Calculated properties

hydroxylated monoclinic HfO2(-111), with 2.3 terminal OH and 2.3 bridging OH per nm², Cl atom (bonded to Hf, and to Hf of the surface) of intact adsorbed HfCp2Cl2, coverage 0.76 per nm²; r2SCAN+rVV10; Cl–Hf bond length: 2.76 angstrom; bond length between adsorbate Cl and surface Hf: 2.62 angstrom; vertical distance above the highest heavy atom of the adsorbate-free surface: 0.7 angstrom